Calculated properties

Q: What does GGA-PBE give for ordered In0.25Ga0.75P0.5Sb0.5 [Fmm2, No. 42] (remark: doubtful: it includes the strain energy of another functional's geometry)?
A: The energy of mixing from In2PSb and Ga2PSb in the P-4m2 structure is 7.848 meV/atom.